HfCuZn (#71) / DFT (PBEsol) / calculated band gap: 0.00 eV
ordered W2Si0.25Ge0.75 (#89) / DFT (r2SCAN) / lowest optical phonon at the zone centre (negative if imaginary): 85.12 cm⁻¹
GaOF (#160), at 6 GPa / HSE06+D3 / calculated smallest direct gap: 5.635 eV
WMoTaC3 (#174), at the lattice parameters of WMoCrC3 / hybrid DFT (HSE06) / density of states within about 0.2 eV of the Fermi level: 0.241 states/eV per atom
Mo3W2Al (P4/mmm) / DFT (PBEsol) / calculated band gap: 0.00 eV
LaCo2Ga2B (#123), +1.12% shear, axes [100] and [001] / DFT (PBEsol) (remark: without LO-TO splitting) / top optical phonon: 560 cm-1
Fr2RbBiH5F (#107) / hybrid DFT (HSE06) (remark: doubtful: the cell and its end members may not have kept one structure) / energy of mixing from Fr2RbBiF6 and Fr2RbBiH6 in the Fm-3m structure: -15.96 meV/atom
CdZn3O4 (P-43m) / DFT (PBEsol) / bulk modulus: 134 GPa